Computed values

At the RPBE on r2SCAN geometries level, Hf migration by the vacancy mechanism in MoN (Pnma) (on Mo's site, paired with a vacancy of Mo, axes b < c < a) (remark: the same calculation in r2SCAN missed its lab check; the perfect host can distort, which makes this less sure; a structure wasn't relaxed in its final electronic state) shows a Q at fixed vacancy concentration of 2.46 eV.
At the RPBE on r2SCAN geometries level, rhodium diffusing by the vacancy mechanism in NiSi2 (nickel disilicide) (Fm-3m, #225) (substituting for Ni, as a complex with a vacant Ni site) (remark: the same calculation in r2SCAN missed its lab check; an upper bound) shows a Q at fixed vacancy concentration of 3.58 eV.
According to DFT-r2SCAN, iridium diffusing by the vacancy mechanism in Al3Ru2 (I4/mmm, #139) (substituting for Al, as a complex with a vacant Al site) (remark: this method missed its lab check; an upper bound) has a Q at fixed vacancy concentration of 0.65 eV.
At the RPBE on r2SCAN geometries level, hafnium diffusing by the vacancy mechanism in NbSi2 (niobium disilicide) (P6222, #180) (substituting for Nb, as a complex with a vacant Nb site) (remark: the same calculation in r2SCAN missed its lab check; an upper bound) shows a Q at fixed vacancy concentration of 4.56 eV.
According to PBEsol on r2SCAN geometries, lanthanum diffusing by the vacancy mechanism in AlMo3 (Pm-3n, #223) (substituting for Mo, as a complex with a vacant Mo site) (remark: the same calculation in r2SCAN missed its lab check) has a Q at fixed vacancy concentration of 2.36 eV.
According to RPBE on r2SCAN geometries, rhodium diffusing by the vacancy mechanism in W2C (tungsten hemicarbide) (P-31m, #162) (substituting for W, as a complex with a vacant W site) (remark: the same calculation in r2SCAN missed its lab check) has a Q at fixed vacancy concentration of 2.63 eV.
At the PBEsol on r2SCAN geometries level, Nb migration by the vacancy mechanism in RuTi (Pm-3m) (on Ru's site, paired with a vacancy of Ru) (remark: the same calculation in r2SCAN missed its lab check; a structure wasn't relaxed in its final electronic state; an upper bound) shows a Q at fixed vacancy concentration of 4.16 eV.
According to DFT-r2SCAN, cobalt diffusing by the vacancy mechanism in Ni2Si (dinickel silicide) (Pnma, #62) (Ni-substitutional, in a pair with V_Ni, axes chosen so that c > a > b) (remark: this method missed its lab check) has a Q at fixed vacancy concentration of 1.26 eV.
According to PBEsol on r2SCAN geometries, vanadium diffusing by the vacancy mechanism in NiAl (nickel monoaluminide) (Pm-3m, #221) (substituting for Ni, as a complex with a vacant Ni site) (remark: the same calculation in r2SCAN missed its lab check; an upper bound) has a Q at fixed vacancy concentration of 2.62 eV.
At the PBEsol on r2SCAN geometries level, cadmium diffusing by the vacancy mechanism in TiSi (titanium monosilicide) (Pnma, #62) (replacing silicon, paired with a silicon vacancy, with b < c < a) (remark: the same calculation in r2SCAN missed its lab check; an upper bound) shows a Q at fixed vacancy concentration of 2.95 eV.
At the PBEsol on r2SCAN geometries level, zirconium diffusing by the vacancy mechanism in WC (tungsten monocarbide) (P-6m2, #187) (substituting for W, as a complex with a vacant W site) (remark: the same calculation in r2SCAN missed its lab check; may not be converged with the cell's size) shows a Q at fixed vacancy concentration of 3.34 eV.
At the PBEsol on r2SCAN geometries level, platinum diffusing by the vacancy mechanism in RhSi (rhodium monosilicide) (Pnma, #62) (Rh-substitutional, in a pair with V_Rh, axes chosen so that c > a > b) (remark: the same calculation in r2SCAN missed its lab check) shows a Q at fixed vacancy concentration of 2.84 eV.
At the DFT-r2SCAN level, manganese diffusing by the vacancy mechanism in TaN (tantalum(III) nitride) (P-62m, #189) (substituting for Ta, as a complex with a vacant Ta site) (remark: this method missed its lab check; may not be converged with the cell's size) shows a Q at fixed vacancy concentration of 4.35 eV.
At the DFT-r2SCAN level, Mn migration by the vacancy mechanism in ScAl (Pm-3m) (on Sc's site, paired with a vacancy of Sc) (remark: this method missed its lab check; the whole cell distorts, so it may depend on the cell's size; an upper bound) shows a Q at fixed vacancy concentration of 1.57 eV.
According to PBEsol on r2SCAN geometries, Nb migration by the vacancy mechanism in TiB2 (P6/mmm) (on Ti's site, paired with a vacancy of Ti) (remark: the same calculation in r2SCAN missed its lab check; may not be converged with the cell's size) has a Q at fixed vacancy concentration of 7.22 eV.
At the RPBE on r2SCAN geometries level, chromium diffusing by the vacancy mechanism in Al3Ni2 (P-3m1, #164) (substituting for Ni, as a complex with a vacant Ni site) (remark: the same calculation in r2SCAN missed its lab check; an upper bound) shows a Q at fixed vacancy concentration of 1.97 eV.
At the DFT-r2SCAN level, iridium diffusing by the vacancy mechanism in HfN (hafnium(III) nitride) (Fm-3m, #225) (substituting for Hf, as a complex with a vacant Hf site) (remark: this method missed its lab check) shows a Q at fixed vacancy concentration of 2.76 eV.
According to PBEsol on r2SCAN geometries, vanadium diffusing by the vacancy mechanism in AlTa2C (P63/mmc, #194) (substituting for Al, as a complex with a vacant Al site) (remark: the same calculation in r2SCAN missed its lab check) has a Q at fixed vacancy concentration of 1.17 eV.
According to optB86b-vdW on r2SCAN geometries, indium diffusing by the vacancy mechanism in TiSi2 (titanium disilicide) (Cmcm, #63) (on the Si site, paired with a V_Si, axes a < c < b) (remark: the same calculation in r2SCAN missed its lab check) has a Q at fixed vacancy concentration of 0.50 eV.
At the PBEsol on r2SCAN geometries level, cobalt diffusing by the vacancy mechanism in MoSi2 (moly disilicide) (I4/mmm, #139) (substituting for Si, as a complex with a vacant Si site) (remark: the same calculation in r2SCAN missed its lab check; may not be converged with the cell's size; an upper bound) shows a Q at fixed vacancy concentration of 0.54 eV.
According to PBEsol on r2SCAN geometries, sodium diffusing by the vacancy mechanism in AlIr (Pm-3m, #221) (substituting for Ir, as a complex with a vacant Ir site) (remark: the same calculation in r2SCAN missed its lab check; an upper bound) has a Q at fixed vacancy concentration of 4.89 eV.
According to DFT-r2SCAN, Ga migration by the vacancy mechanism in TaSi2 (P6222) (on Si's site, paired with a vacancy of Si) (remark: this method missed its lab check) has a Q at fixed vacancy concentration of 0.73 eV.
According to DFT-r2SCAN, Y migration by the vacancy mechanism in Pd2Si (P-62m) (on Pd's site, paired with a vacancy of Pd) (remark: this method missed its lab check) has a Q at fixed vacancy concentration of 0.89 eV.
At the PBEsol on r2SCAN geometries level, yttrium diffusing by the vacancy mechanism in TaB2 (tantalum diboride) (P6/mmm, #191) (substituting for Ta, as a complex with a vacant Ta site) (remark: the same calculation in r2SCAN missed its lab check) shows a Q at fixed vacancy concentration of 6.55 eV.